DFT-PBE gives Zn4Si3GeN8 in P1 a calculated density of 4.819 g/cm³, a mean distance to the closest neighbouring atom of 1.826 Å, an a-axis length of 5.356 Å, a unit-cell parameter b of 5.413 Å, a c lattice constant of 6.310 Å and an average bond length from Ge to its 4 closest atoms of 1.884 Å. DFT-PBE gives GeMg₈Si₂Sn in No. 139 a calculated density of 2.689 g/cm³, a mean distance to the closest neighbouring atom of 2.791 Å, an a-axis length of 6.487 Å, a c lattice constant of 12.97 Å, an average bond length from Ge to its 8 closest atoms of 2.783 Å and an average bond length from Sn to its 8 closest atoms of 2.882 Å. DFT-PBE predicts that Pt3PdBi7Sb in R3 has a calculated density of 12.04 g/cm³, a mean distance to the closest neighbouring atom of 2.782 Å, an a-axis length of 9.548 Å, a c lattice constant of 11.93 Å, an average bond length from Bi to its 4 closest atoms of 2.882 Å and an average bond length from Sb to its 4 closest atoms of 2.795 Å. DFT-PBEsol predicts that AgCLiO₃ in No. 4 has a calculated density of 4.289 g/cm³, a mean distance to the closest neighbouring atom of 1.537 Å, an a-axis length of 3.137 Å, a unit-cell parameter b of 9.042 Å, a c lattice constant of 4.847 Å and a conventional unit cell angle β of 100.2 deg. DFT-r2SCAN predicts that A15 GaNb₃ has a calculated density of 8.414 g/cm³, a mean distance to the closest neighbouring atom of 2.657 Å, an a-axis length of 5.162 Å and an average bond length from Ga to its 12 closest atoms of 2.886 Å. As measured, GaNb3 (Pm-3n) has a = 5.171 Å (A15). DFT-PBEsol gives Al₂AsGa₂P₃ in No. 8 a calculated density of 3.593 g/cm³, a mean distance to the closest neighbouring atom of 2.370 Å, an a-axis length of 12.91 Å, a unit-cell parameter b of 3.894 Å, a c lattice constant of 6.744 Å and a conventional unit cell angle β of 100.0 deg. DFT-PBEsol predicts that Hg₂MgO₆Zn₃ in No. 5 has a calculated density of 7.346 g/cm³, a mean distance to the closest neighbouring atom of 2.022 Å, an a-axis length of 10.77 Å, a unit-cell parameter b of 4.734 Å, a c lattice constant of 6.763 Å and a conventional unit cell angle β of 109.8 deg. DFT-PBE gives BiNa₆O₈Sb in No. 3 a calculated density of 4.686 g/cm³, a mean distance to the closest neighbouring atom of 2.165 Å, an a-axis length of 5.641 Å, a unit-cell parameter b of 6.737 Å, a c lattice constant of 5.913 Å and a conventional unit cell angle β of 109.8 deg. DFT-PBE predicts that C₄Si₃Ta in No. 215 has a calculated density of 5.609 g/cm³, a mean distance to the closest neighbouring atom of 1.945 Å, an a-axis length of 4.526 Å, an average bond length from Si to its 4 closest atoms of 1.929 Å and an average bond length from Ta to its 4 closest atoms of 2.061 Å. DFT-PBEsol predicts that Ag₂AlInO₄ in No. 162 has a calculated density of 6.907 g/cm³, a mean distance to the closest neighbouring atom of 2.001 Å, an a-axis length of 5.333 Å, a c lattice constant of 12.34 Å, an average bond length from In to its 6 closest atoms of 2.163 Å and an average bond length from Al to its 6 closest atoms of 1.946 Å. DFT-PBEsol predicts that Al₃GaN₄ in No. 186 has a calculated density of 4.014 g/cm³, a mean distance to the closest neighbouring atom of 1.898 Å, an a-axis length of 6.256 Å, a c lattice constant of 5.045 Å, an average bond length from Ga to its 4 closest atoms of 1.949 Å and an average bond length from Al to its 4 closest atoms of 1.894 Å. DFT-PBEsol gives CGeSi₂ in No. 8 a calculated density of 3.911 g/cm³, a mean distance to the closest neighbouring atom of 2.035 Å, an a-axis length of 12.59 Å, a unit-cell parameter b of 3.443 Å, a c lattice constant of 6.104 Å and a conventional unit cell angle β of 115.3 deg.